Simulation summary

* 3C-SiC crystal (F-43m) with 1.5×10²¹ thallium atoms per cubic centimeter incorporated on 3.12% of its carbon sites, periodic array of neutral dopants, at the undoped r2SCAN lattice, no spin-orbit coupling: TASK on r2SCAN geometries (remark: not checked against measurements) calculated average energy of the lowest minority-spin dopant band in the gap above the VB edge 1.76 eV, calculated E_min(IB, minority spin) − E_VBM for the lowest in-gap impurity band 1.62 eV, calculated top of the lowest impurity band in the minority-spin channel in the band gap, measured from the valence band maximum 2.12 eV, filling fraction of the lowest-lying minority-spin impurity band within the gap 98 %, Tl contribution to the lowest impurity band within the band gap, minority-spin channel 30 %, contribution of the neighbors of Tl to the lowest minority-spin impurity band in the gap 25 %
* F penetration into Mo(111), the most weakly bound atom of an adsorbed layer of 5.8 F atoms/nm² (3 per cell), with the others left on the surface, from its most stable site on the surface to that up to 2.15 Å deep: rev-vdW-DF2 (remark: not checked against measurements; metastable, as a structure with another adatom moved lies lower; a lower route may have been missed) overall energy barrier without zero-point correction 5.57 eV, ΔZPE‡ 0 eV, preexponential factor A at 300 °C 2.1e+12 s⁻¹
* wurtzite aluminium nitride (space group P6₃mc, no. 186), nearest-neighbor B_Al–Mg_Al pair, charge +1, spin 1, about Cs symmetry, nucleus: Al with 4 N at 1.87 to 1.91 Å, 6.03 Å from the atom with the most spin: r2SCAN on HSE06 geometries ²⁷Al quadrupolar coupling constant 4.96 MHz, local spin population from Voronoi analysis -0.001 electrons
* hafnium zirconate (HfZrO₄) (space group Pc, no. 7), nearest-neighbor Sc_Hf–Hᵢ pair, polar orthorhombic phase, Hf and Zr in alternate (001) planes, charge -1, spin 1/2, about C1 symmetry, nucleus: Zr with 7 O at 2.04 to 2.29 Å, 3.55 Å from the atom with the most spin: DD-PBE0 on HSE06 geometries (remark: this charge is never the stable one) local spin population from Voronoi analysis 0.008 electrons